Calculated properties

ZrTiInN (P-6m2, #187) ((0001)-plane biaxial strain: -2.25%) was studied in MACE-MPA-0 (machine-learned potential), where its E(ε) − E(0) equals 12.40 meV/atom and its average in-plane stress (σxx + σyy)/2 (tensile > 0) equals -5.783 GPa.
Within DFT (PBE), Li2GeS3 (Cc, #9) (+3.38% [001]/[010] shear strain) is found to have an E(ε) − E(0) of 1.719 meV/atom and a shear stress of 0.784 GPa.
Within r2SCAN meta-GGA, CoGa4 (Im-3m) (remark: doubtful: it includes the strain energy of another functional's geometry) is found to have an E_f of -0.07 eV/atom.
Within DFT (PBE), CaMg7Ge4 (P-43m, #215) (in the unit cell of CaMg7Si4) is found to have a wavenumber of the lowest-lying optical phonon at the Brillouin zone centre (negative if imaginary) of 104.6 1/cm.
Within rev-vdW-DF2, InB3N4 (Pmm2) is found to have an E_f of -0.16 eV/atom.
K2As2SnS6 (P-3) (+1.5% uniaxial strain along [11-20], other dimensions held) was studied in DFT (PBE), where its E(ε) − E(0) equals 1.278 meV/atom and its uniaxial stress σ (positive in tension) equals 0.972 GPa.
Within PET-OMat-S (machine-learned potential), HfTi2O6 (C2, #5) is found to have a volume of 21.4 Å^3/atom.
delafossite CuAlO2 (R-3m, #166) was studied in rigid-ion Morse (force field), where its stiffness matrix element C11 equals 288.9 GPa, its stiffness matrix element C12 equals 107.0 GPa, its stiffness matrix element C13 equals 52.41 GPa, its stiffness matrix element C33 equals 779.7 GPa and its stiffness matrix element C44 equals -28.67 GPa.
MnCo2 (P-3m1, #164) was studied in r2SCAN meta-GGA, where its density of states within about 0.2 eV of the Fermi energy equals 1.489 states/eV per atom and its average Fermi velocity equals 2.986 10⁵ m/s.
AlIn3PAs3 (Pm, #6) (under 1.5 GPa) was studied in DFT (PBE), where its volume equals 26.3 Å^3/atom.
WCrP2I2 (P-6m2, #187) was studied in rev-vdW-DF2, where its E_f equals 0.22 eV/atom.
NaTiSSe (Pmm2, #25) ((001)-plane biaxial strain: +2%) was studied in r2SCAN meta-GGA, where its total magnetic moment per atom equals 0.25 Bohr magnetons per atom.
SrMgSe2 (R-3m, #166) was studied in DFT (PBEsol), where its effective mass of electrons equals 0.40 m_e.
cubic SrZrO3 was studied in DFT (PBEsol), where its theoretical Eg^dir equals 3.573 eV.
Within DFT (PBEsol), tetragonal ZrO2 is found to have a modulus of rigidity (Hill average) of 76.84 GPa, an E_VRH of 203.2 GPa, a stiffness matrix element C11 of 372.6 GPa, a stiffness matrix element C12 of 223.3 GPa and a stiffness matrix element C13 of 65.34 GPa. In the lab, ZrO2 (P42/nmc) shows a Young's modulus of 200 GPa (tetragonal (Y-TZP), ceramic, yttria-stabilised). In the lab, ZrO2 (baddeleyite, P21/c) shows a shear modulus of 97 GPa.
TiSi4C5 (R3m, #160) was studied in GFN1-xTB (tight binding), where its hole eff. mass (directional harmonic avg.) equals 1.289 m_e.
Within MACE-MPA-0+D3(BJ) (machine-learned potential), ScAlO3 (R3m) (remark: without LO-TO splitting) is found to have a highest Γ-point phonon frequency of 691 1/cm.
Co3Cu3Sn2 (Pmm2) (-0.75% uniaxial strain along [010]) was studied in MACE-MPA-0 (machine-learned potential), where its volume equals 13.5 Å^3/atom.
Within PET-OMat-S (machine-learned potential), Ga3AlN4 (P-43m) is found to have an E_f of -0.75 eV/atom.
Within DFT-LDA, TaAl5C4Si2 (P-3m1, #164) is found to have an E_f of -0.02 eV/atom.
Within DFT (PBEsol), rock-salt TbAs (+1% uniaxial deformation along [110]) is found to have a ρ_calc of 8.091 g/cm3, an average nearest-neighbor distance of 2.879 Å, a minimum first-shell distance around As of 2.879 Å, a longest As–X distance (X = first-shell neighbor) of 2.887 Å and an average Poisson strain of -0.257 %.
Ga5AlN6 (P3m1, #156) ((0001)-plane biaxial strain: -1.5%) was studied in PBEsol+D3(BJ), where its theoretical Eg^dir equals 2.261 eV.
HfTa2NbN4 (P-6m2, #187) ((0001)-plane biaxial strain: +1.2%) was studied in PET-OMat-S (machine-learned potential), where its E(ε) − E(0) equals 5.914 meV/atom and its average in-plane stress (σxx + σyy)/2 (tensile > 0) equals 7.066 GPa.
Within DFT (PBE), Er3Cr3Ge2As (P21/m, #11) is found to have an E_f of -0.51 eV/atom.